According to DD-PBE0 on HSE06 geometries, a complex of Ca substituting for Hf and Ti substituting for Hf in monoclinic HfO2 in P2_1/c (charge -1, spin 1/2, about C1 symmetry, nucleus: Hf with 7 O at 1.98 to 2.30 Å, 2.18 Å from the atom with the most spin) (remark: this charge is never the stable one; the isotropic part lacks core polarization) has a Hf-177 isotropic HFCC of -19.8 MHz and a dipolar ¹⁷⁷Hf hyperfine coupling constant T (A∥ = a_iso + 2T) of 0.70 MHz.